Computed values

We ran r²SCAN+rVV10 on the reaction MoO2Br* + H2 → MoHOBr(OH)* on product state of O-H* + MoO2Br2 → O-MoO2Br* + HBr on hydroxylated monoclinic ZrO2(-111) (4.5 bridging OH nm⁻²) (simulation cell cross-section 1.33 nm²) and found that its length of the new H-O bond in the product is 0.96 Å and its length of the new Mo-H bond in the product is 1.68 Å.

We ran r²SCAN+rVV10 on the reaction Mo(C6H6)(C6H6·H)* + H2 → MoH(C6H6)(C6H6·H)* + H* (with that H on an atom that held the fragment) on β-Si3N4(0001) with 6.0 OH and 6.0 NH per nm², carrying the product of O-H* + Mo(C6H6)2 → O-Mo(C6H6)(C6H6·H)* (simulation cell cross-section 1.50 nm²) (remark: a product has no bond to the surface, and might desorb; other bonds change too; the slab has a lower form) and found that its length of the new H-O bond in the product is 0.99 Å and its length of the new Mo-H bond in the product is 1.72 Å.